amorphous In-Ga-Zn-O (In:Ga:Zn = 3:1:1), In atom (bonded to 5 O; 3.24 Å from the defect) at interstitial H (charge -1; as H on metal; nearest metals Zn at 1.7 Å, In at 1.8 Å, Zn at 2.8 Å, Ga at 3.1 Å and In at 3.2 Å) | LAK on r²SCAN geometries (remark: such values missed their lab check, which had only other elements; a learned potential made the glass; usually not the lowest form at this charge) | ¹¹⁵In NMR quadrupolar coupling parameter C_Q -211 MHz
non-crystalline In-Ga oxide of metal composition In:Ga = 2:1, In atom (bonded to 6 O; 3.46 Å from the defect) at interstitial H (charge +1; as a hydroxyl; nearest metals Ga at 2.6 Å, In at 2.7 Å, In at 2.8 Å, In at 2.8 Å and Ga at 3.1 Å) | HSE06 on r²SCAN geometries (remark: such values missed their lab check, which had only other elements; a learned potential made the glass) | ¹¹⁵In NMR quadrupolar coupling parameter C_Q 318 MHz
amorphous In-Ga-Zn-O (In:Ga:Zn = 2:3:1), In atom (bonded to 6 O at 2.06 to 2.39 Å), pristine, quenched model 5 | r²SCAN with semicore states (remark: such values missed their lab check, which had only other elements; a learned potential made the glass) | ¹¹⁵In NMR quadrupolar coupling parameter C_Q 160 MHz
In2O3 in the amorphous state, In atom (bonded to 5 O; 3.95 Å from the defect) at an O vacancy with one H 3.8 Å away (charge -1; as H on metal; the missing O was bonded to 3 In; the metals nearest to the vacant site are In at 1.8 Å, In at 1.9 Å, In at 2.2 Å, In at 3.5 Å and In at 3.5 Å) | r²SCAN (remark: such values missed their lab check, which had only other elements; a learned potential made the glass; it may ionize in a larger cell; metals trap two of the electrons, and in HSE06 such forms are almost never as stable as charge +1) | ¹¹⁵In NMR quadrupolar coupling parameter C_Q 227 MHz | EFG tensor asymmetry 0.65
amorphous In-Ga oxide (In:Ga = 1:2), In atom (with a share of the trapped electrons; neighbours O at 2.09, 2.17, 2.17, 2.23 and 2.35 Å; nearest metal Ga at 2.73 Å; 4.86 Å from the defect) at interstitial H (charge -1; as a hydroxyl; nearest metals Ga at 2.4 Å, Ga at 2.5 Å, Ga at 2.5 Å, In at 2.9 Å and Ga at 3.2 Å) | HSE06 on r²SCAN geometries (remark: such values missed their lab check, which had only other elements; a learned potential made the glass; metals trap two of the electrons, and in HSE06 such forms are almost never as stable as charge +1) | ¹¹⁵In NMR quadrupolar coupling parameter C_Q -116 MHz | EFG tensor asymmetry 0.32
amorphous In-Ga-Zn oxide (In:Ga:Zn = 2:1:3), In atom (bonded to 6 O; to 5 O without the defect; 3.06 Å from the defect) at an O vacancy (charge +2; the missing O was bonded to 2 In and 1 Zn; nearest metals Zn at 2.4 Å, Zn at 2.6 Å, In at 2.7 Å, In at 3.0 Å and In at 3.1 Å) | HSE06 on r²SCAN geometries (remark: such values missed their lab check, which had only other elements; a learned potential made the glass) | ¹¹⁵In NMR quadrupolar coupling parameter C_Q 401 MHz
amorphous In-Ga-Zn-O (In:Ga:Zn = 3:2:1), In atom (bonded to 6 O; 3.64 Å from the defect) at an O vacancy holding one H (charge +1; as H on metal; the missing O was bonded to 1 In, 1 Ga and 1 Zn; nearest metals Ga at 1.8 Å, In at 2.1 Å, Zn at 2.3 Å, Ga at 3.1 Å and In at 3.7 Å) | LAK on r²SCAN geometries (remark: such values missed their lab check, which had only other elements; a learned potential made the glass) | ¹¹⁵In NMR quadrupolar coupling parameter C_Q -89 MHz
amorphous In-Ga-Zn-O (In:Ga:Zn = 1:3:2), In atom (bonded to 6 O; 3.85 Å from the defect) at an O vacancy (charge 0; the missing O was bonded to 2 Ga and 2 Zn; nearest metals Zn at 1.5 Å, Ga at 1.5 Å, Zn at 2.3 Å, Ga at 2.3 Å and Ga at 3.5 Å) | HSE06 on r²SCAN geometries (remark: such values missed their lab check, which had only other elements; a learned potential made the glass) | ¹¹⁵In NMR quadrupolar coupling parameter C_Q 185 MHz
amorphous In-Ga-Zn-O (In:Ga:Zn = 5:1:6), In atom (bonded to 6 O; 2.72 Å from the defect) at interstitial H (charge -1; as a hydroxyl; nearest metals Zn at 2.4 Å, Zn at 2.4 Å, Zn at 2.4 Å, Ga at 2.6 Å and In at 2.7 Å) | LAK on r²SCAN geometries (remark: such values missed their lab check, which had only other elements; a learned potential made the glass; it may ionize in a larger cell; metals trap two of the electrons, and in HSE06 such forms are almost never as stable as charge +1; includes a lasting rearrangement of the glass; the sign means little, as η is near 1) | ¹¹⁵In NMR quadrupolar coupling parameter C_Q -165 MHz
amorphous In-Ga-Zn-O (In:Ga:Zn = 1:2:1), In atom (bonded to 6 O at 2.05 to 2.38 Å), pristine, quenched model 8 | LAK on r²SCAN geometries (remark: such values missed their lab check, which had only other elements; a learned potential made the glass; the sign means little, as η is near 1) | ¹¹⁵In NMR quadrupolar coupling parameter C_Q 195 MHz
non-crystalline In-Zn oxide of metal composition In:Zn = 5:1, In atom (bonded to 5 O at 2.02 to 2.23 Å), pristine, quenched model 6 | LAK on r²SCAN geometries (remark: such values missed their lab check, which had only other elements; a learned potential made the glass) | ¹¹⁵In NMR quadrupolar coupling parameter C_Q 164 MHz
amorphous In-Ga-Zn-O (In:Ga:Zn = 5:1:3), In atom (bonded to 6 O at 2.15 to 2.26 Å), pristine, quenched model 6 | r²SCAN with semicore states (remark: such values missed their lab check, which had only other elements; a learned potential made the glass; the sign means little, as η is near 1) | ¹¹⁵In NMR quadrupolar coupling parameter C_Q -123 MHz
non-crystalline In-Zn oxide of metal composition In:Zn = 2:1, In atom (bonded to 5 O; 3.53 Å from the defect) at an O vacancy holding one H (charge -1; as H on metal; the missing O was bonded to 3 In and 1 Zn; nearest metals In at 1.8 Å, In at 2.3 Å, Zn at 2.7 Å, In at 3.7 Å and In at 3.8 Å) | HSE06 on r²SCAN geometries (remark: such values missed their lab check, which had only other elements; a learned potential made the glass; it may ionize in a larger cell; metals trap two of the electrons, and in HSE06 such forms are almost never as stable as charge +1; the sign means little, as η is near 1) | ¹¹⁵In NMR quadrupolar coupling parameter C_Q -262 MHz
amorphous In-Ga-Zn-O (In:Ga:Zn = 4:1:1), In atom (bonded to 6 O; to 5 O without the defect; 3.29 Å from the defect) at an O vacancy (charge +2; the missing O was bonded to 2 In and 1 Zn; nearest metals Zn at 1.9 Å, In at 1.9 Å, In at 2.3 Å, In at 3.1 Å and In at 3.2 Å) | LAK on r²SCAN geometries (remark: such values missed their lab check, which had only other elements; a learned potential made the glass) | ¹¹⁵In NMR quadrupolar coupling parameter C_Q 84 MHz
non-crystalline In-Ga oxide of metal composition In:Ga = 3:1, In atom (bonded to 6 O at 2.03 to 2.51 Å), pristine, quenched model 7 | r²SCAN with semicore states (remark: such values missed their lab check, which had only other elements; a learned potential made the glass; the sign means little, as η is near 1) | ¹¹⁵In NMR quadrupolar coupling parameter C_Q -362 MHz
amorphous In-Ga-Zn-O (In:Ga:Zn = 2:1:2), In atom (bonded to 6 O at 2.13 to 2.25 Å), pristine, quenched model 7 | r²SCAN with semicore states (remark: such values missed their lab check, which had only other elements; a learned potential made the glass) | ¹¹⁵In NMR quadrupolar coupling parameter C_Q 159 MHz
non-crystalline In-Ga oxide of metal composition In:Ga = 1:5, In atom (bonded to 6 O; 3.67 Å from the defect) at an O vacancy holding two H (charge 0; as two H on metals; the missing O was bonded to 3 Ga; nearest metals Ga at 2.0 Å, Ga at 2.1 Å, Ga at 2.5 Å, Ga at 3.4 Å and In at 3.5 Å) | r²SCAN (remark: such values missed their lab check, which had only other elements; a learned potential made the glass) | ¹¹⁵In NMR quadrupolar coupling parameter C_Q -259 MHz | EFG tensor asymmetry 0.72
non-crystalline In-Zn oxide of metal composition In:Zn = 1:1, In atom (with a share of the trapped electrons; neighbours O at 2.13, 2.16 and 2.22 Å; nearest metal In at 3.09 Å; 1.66 Å from the defect) at an O vacancy (charge 0; the missing O was bonded to 2 In and 2 Zn; nearest metals In at 1.7 Å, In at 2.0 Å, Zn at 2.1 Å, Zn at 2.5 Å and In at 3.6 Å) | HSE06 on r²SCAN geometries (remark: such values missed their lab check, which had only other elements; a learned potential made the glass; the sign means little, as η is near 1) | ¹¹⁵In NMR quadrupolar coupling parameter C_Q -206 MHz | EFG tensor asymmetry 0.90
amorphous In-Ga-Zn-O (In:Ga:Zn = 1:1:2), In atom (bonded to 5 O at 2.10 to 2.17 Å), pristine, quenched model 8 | LAK on r²SCAN geometries (remark: such values missed their lab check, which had only other elements; a learned potential made the glass) | ¹¹⁵In NMR quadrupolar coupling parameter C_Q 153 MHz
non-crystalline In-Zn oxide of metal composition In:Zn = 1:3, In atom (bonded to 6 O; 2.30 Å from the defect) at an O vacancy (charge +2; the missing O was bonded to 1 In and 3 Zn; nearest metals Zn at 2.3 Å, In at 2.3 Å, Zn at 2.6 Å, Zn at 2.7 Å and Zn at 2.7 Å) | r²SCAN (remark: such values missed their lab check, which had only other elements; a learned potential made the glass) | ¹¹⁵In NMR quadrupolar coupling parameter C_Q 102 MHz | EFG tensor asymmetry 0.78
amorphous In-Ga-Zn oxide (In:Ga:Zn = 1:4:1), In atom (bonded to 6 O; 3.95 Å from the defect) at an O vacancy (charge 0; the missing O was bonded to 1 In and 2 Ga; nearest metals Ga at 1.3 Å, In at 1.9 Å, Ga at 2.0 Å, Zn at 3.3 Å and Ga at 3.4 Å) | r²SCAN (remark: such values missed their lab check, which had only other elements; a learned potential made the glass) | ¹¹⁵In NMR quadrupolar coupling parameter C_Q -166 MHz | EFG tensor asymmetry 0.63
amorphous In-Ga-Zn-O (In:Ga:Zn = 4:2:3), In atom (bonded to 5 O; 2.58 Å from the defect) at an O vacancy holding one H (charge -1; as H on metal; the missing O was bonded to 2 In and 1 Ga; nearest metals In at 1.8 Å, In at 1.8 Å, Ga at 2.1 Å, In at 3.1 Å and Ga at 3.2 Å) | LAK on r²SCAN geometries (remark: such values missed their lab check, which had only other elements; a learned potential made the glass; it may ionize in a larger cell; metals trap two of the electrons, and in HSE06 such forms are almost never as stable as charge +1) | ¹¹⁵In NMR quadrupolar coupling parameter C_Q 185 MHz
amorphous In-Ga-Zn-O (In:Ga:Zn = 10:1:1), In atom (bonded to 5 O at 2.10 to 2.28 Å), pristine, quenched model 5 | LAK on r²SCAN geometries (remark: such values missed their lab check, which had only other elements; a learned potential made the glass) | ¹¹⁵In NMR quadrupolar coupling parameter C_Q 212 MHz
amorphous In-Ga-Zn oxide (In:Ga:Zn = 1:1:4), In atom (bonded to 5 O at 2.07 to 2.19 Å), defect-free, quenched sample 5 | r²SCAN with semicore states (remark: such values missed their lab check, which had only other elements; a learned potential made the glass) | ¹¹⁵In NMR quadrupolar coupling parameter C_Q 113 MHz
non-crystalline In-Zn oxide of metal composition In:Zn = 1:5, In atom (bonded to 5 O; to 4 O without the defect; 3.64 Å from the defect) at an O vacancy holding two H (charge +2; as one H on metal and a hydroxyl; the missing O was bonded to 2 In and 2 Zn; nearest metals Zn at 1.8 Å, In at 2.4 Å, In at 2.4 Å, Zn at 2.8 Å and Zn at 3.6 Å) | HSE06 on r²SCAN geometries (remark: such values missed their lab check, which had only other elements; a learned potential made the glass) | ¹¹⁵In NMR quadrupolar coupling parameter C_Q -244 MHz
non-crystalline In-Ga oxide of metal composition In:Ga = 1:1, In atom (bonded to 5 O; 2.55 Å from the defect) at interstitial H (charge +1; as a hydroxyl; nearest metals Ga at 2.4 Å, Ga at 2.5 Å, In at 2.6 Å, In at 2.6 Å and In at 2.7 Å) | r²SCAN (remark: such values missed their lab check, which had only other elements; a learned potential made the glass) | ¹¹⁵In NMR quadrupolar coupling parameter C_Q 314 MHz | EFG tensor asymmetry 0.58
amorphous In-Zn oxide (In:Zn = 1:2), In atom (bonded to 6 O; 3.63 Å from the defect) at two interstitial H from a split H2 (charge 0; as one H on metal and a hydroxyl; the metals nearest to either H are Zn at 1.6 Å, Zn at 2.4 Å, Zn at 2.4 Å, Zn at 2.5 Å and In at 2.6 Å) | HSE06 on r²SCAN geometries (remark: such values missed their lab check, which had only other elements; a learned potential made the glass) | ¹¹⁵In NMR quadrupolar coupling parameter C_Q 213 MHz